Calculated properties

Compound & Space group & Functional & Result \\
\hline
Ag$_{3}$Au$_{3}$Al$_{2}$ & No. 189 & r2SCAN & Bader partial charge averaged over Ag sites 0.08 e; Bader partial charge averaged over Au sites -1.25 e; Bader partial charge averaged over Al sites 1.77 e \\
Sc$_{3}$Ni$_{4}$Ga$_{2}$ & No. 12 & r2SCAN & Bader partial charge averaged over Sc sites 1.53 e; Bader partial charge averaged over Ni sites -0.99 e; Bader partial charge averaged over Ga sites -0.32 e \\
MnFeO(BO$_{3}$) & No. 62 & r2SCAN+U & Bader partial charge averaged over Mn sites 1.60 e; Bader partial charge averaged over Fe sites 1.91 e; Bader partial charge averaged over B sites 2.41 e; Bader partial charge averaged over O sites -1.48 e \\
Ag$_{6}$AuF$_{12}$ & No. 2 & r2SCAN & Bader partial charge averaged over Ag sites 1.04 e; Bader partial charge averaged over Au sites 1.54 e; Bader partial charge averaged over F sites -0.65 e \\
Ca$_{3}$GdTi$_{4}$O$_{12}$ & No. 6 & r2SCAN+U & Bader partial charge averaged over Ca sites 1.60 e; Bader partial charge averaged over Gd sites 2.15 e; Bader partial charge averaged over Ti sites 2.30 e; Bader partial charge averaged over O sites -1.35 e \\
Ti2FeIrSb2 & R3m & r2SCAN & Bader partial charge averaged over Ti sites 1.39 e; Bader partial charge averaged over Fe sites -0.62 e; Bader partial charge averaged over Ir sites -1.64 e; Bader partial charge averaged over Sb sites -0.26 e \\
CsCl-type TmCd & No. 221 & r2SCAN & Bader partial charge averaged over Tm sites 1.41 e; Bader partial charge averaged over Cd sites -1.41 e \\
GdNi$_{3}$Al$_{9}$ & No. 155 & r2SCAN & Bader partial charge averaged over Gd sites 1.30 e; Bader partial charge averaged over Ni sites -3.73 e; Bader partial charge averaged over Al sites 1.16 e \\
LiNdP$_{4}$N$_{8}$ & No. 62 & r2SCAN & Bader partial charge averaged over Li sites 0.88 e; Bader partial charge averaged over Nd sites 2.20 e; Bader partial charge averaged over P sites 3.65 e; Bader partial charge averaged over N sites -2.21 e \\
Rb$_{3}$TaTe$_{4}$ & No. 217 & r2SCAN+rVV10 & Bader partial charge averaged over Rb sites 0.79 e; Bader partial charge averaged over Ta sites 1.48 e; Bader partial charge averaged over Te sites -0.97 e \\
TlAc$_{2}$AgS$_{4}$ & No. 63 & r2SCAN+rVV10 & Bader partial charge averaged over Tl sites 0.67 e; Bader partial charge averaged over Ag sites 0.27 e; Bader partial charge averaged over Ac sites 2.05 e; Bader partial charge averaged over S sites -1.26 e \\
YCoC$_{2}$ & No. 9 & r2SCAN & Bader partial charge averaged over Y sites 1.87 e; Bader partial charge averaged over Co sites 0.12 e; Bader partial charge averaged over C sites -0.99 e \\
Sc$_{6}$Co$_{5}$Ga & No. 71 & r2SCAN & Bader partial charge averaged over Sc sites 1.44 e; Bader partial charge averaged over Co sites -1.43 e; Bader partial charge averaged over Ga sites -1.46 e \\
CsLuTe$_{3}$O$_{8}$ & No. 148 & r2SCAN & Bader partial charge averaged over Cs sites 0.89 e; Bader partial charge averaged over Lu sites 2.30 e; Bader partial charge averaged over Te sites 2.35 e; Bader partial charge averaged over O sites -1.28 e \\
Cs$_{3}$Mg$_{2}$PaS$_{6}$ & No. 12 & r2SCAN+rVV10 & Bader partial charge averaged over Cs sites 0.78 e; Bader partial charge averaged over Mg sites 1.71 e; Bader partial charge averaged over Pa sites 2.38 e; Bader partial charge averaged over S sites -1.36 e \\
Nd$_{4}$FeOS$_{6}$ & No. 186 & r2SCAN & Bader partial charge averaged over Nd sites 2.01 e; Bader partial charge averaged over Fe sites 1.06 e; Bader partial charge averaged over O sites -1.40 e; Bader partial charge averaged over S sites -1.28 e \\